Computed values

Within PET-OMat-S (machine-learned potential), YInSc2Te2 (P4mm) (+1.6% biaxial strain in the (001) plane) is found to have a ΔE vs. the undeformed cell of 4.291 meV/atom and an average of the two in-plane principal stresses (tension taken as positive) of 1.534 GPa.
Within r2SCAN+D3(BJ)+SOC, zinc telluride (-1.5% (001) biaxial strain) is found to have a ΔE vs. the undeformed cell of 2.818 meV/atom and an average of the two in-plane principal stresses (tension taken as positive) of -1.091 GPa.